Simulation summary

1. Cu₂ZnSiSeS₃ (P1, #1): r2SCAN+rVV10 magnetic moment 0.00 μB/atom
2. YCu4Al8 (I4/mmm): r²SCAN magnetic moment 0.00 μB/atom
3. BaAs₃ (C2/m, #12): HSE06 magnetic moment 0.00 μB/atom
4. Bi₅Ta₃O₁₅ (Pnc2, #30): r2SCAN+rVV10 magnetic moment 0.00 μB/atom
5. DyCuGe (P6₃mc, #186): r²SCAN (remark: 4f moments left out) magnetic moment 0.00 μB/atom
6. Cu8Mn7PdO16 (P-1): r2SCAN+U (remark: the magnetic order is undecided) magnetic moment 0.09 μB/atom
7. MgCd₂O₃ (Cmc2₁, #36): r²SCAN magnetic moment 0.00 μB/atom
8. LiIn(CN₂)₂ (Pbcn, #60): r2SCANh magnetic moment 0.00 μB/atom
9. Ba₈Bi₁₆O₄₇S (Cm, #8): HSEsol magnetic moment 0.00 μB/atom
10. LaCu₉Zn₂ (I4₁/amd, #141): r²SCAN magnetic moment 0.00 μB/atom
11. CuZn₂GaTe₄ (I4̄, #82): r2SCAN+rVV10 magnetic moment 0.00 μB/atom
12. Pd₇TlGe₂ (C2/m, #12): r²SCAN magnetic moment 0.00 μB/atom